First-principles data

According to r2SCAN+rVV10, Bi(B) in hexagonal boron nitride has a Bader charge on Bi for defect charge state q = +1 of 1.66 e, a Bader charge on Bi for defect charge state q = 0 of 1.61 e and a Bader charge on Bi for defect charge state q = -2 of 0.83 e.

At the DFT (r2SCAN) level, Bi on C's site in 4H-SiC (space group P63mc) (on the 2b site with 4 Si neighbours at a mean 1.88 Å) shows a Bader charge on Bi for defect charge state q = +2 of -1.16 e, a Bader charge on Bi for defect charge state q = +1 of -1.51 e and a Bader charge on Bi for defect charge state q = 0 of -1.49 e.

At the DFT (r2SCAN) level, Bi on Zr's site in HfZrO4 (space group P-1) (an ordered alloy) shows a Bader charge on Bi for defect charge state q = +1 of 2.64 e and a Bader charge on Bi for defect charge state q = -1 of 2.03 e.

According to DFT (r2SCAN), Bi(As) in zinc-blende aluminum arsenide has a Bader charge on Bi for defect charge state q = 0 of -1.83 e.

According to DFT (r2SCAN), Bi(Hf) in t-hafnia has a Bader charge on Bi for defect charge state q = +1 of 2.62 e and a Bader charge on Bi for defect charge state q = -1 of 2.05 e.

According to DFT (r2SCAN), Bi on Ga's site in β-Ga2O3 (space group C2/m) (on the 4i site with 6 O neighbours at a mean 2.00 Å) has a Bader charge on Bi for defect charge state q = +2 of 2.65 e, a Bader charge on Bi for defect charge state q = +1 of 2.26 e and a Bader charge on Bi for defect charge state q = 0 of 1.99 e.

At the DFT (r2SCAN) level, Bi(La) in C-type lanthana (Wyckoff 8a site, 6-fold coordinated by O, mean neighbour distance 2.45 Å) shows a Bader charge on Bi for defect charge state q = +2 of 2.50 e, a Bader charge on Bi for defect charge state q = 0 of 1.87 e and a Bader charge on Bi for defect charge state q = -2 of 0.67 e.

At the DFT (r2SCAN) level, Bi(Hf) in zircon-type hafnium silicate shows a Bader charge on Bi for defect charge state q = +1 of 2.77 e and a Bader charge on Bi for defect charge state q = -1 of 2.15 e.